Simulation summary

With DFT (PBE), we obtain for InLaSeTe in No. 160 a lowest optical phonon at the zone centre (negative if imaginary) of 49.31 cm⁻¹.

Calculations on Nb4TaN5 in No. 38 with r2SCAN meta-GGA yield a volume of 10.9 Å³ per atom.